Calculations on LiIrS2 (space group R-3m) with r2SCAN yield a calculated band-gap energy of 1.33 eV. With PBEsol, we obtain for Zr3InN (space group Pm-3m) a calculated band-gap energy of 0.00 eV.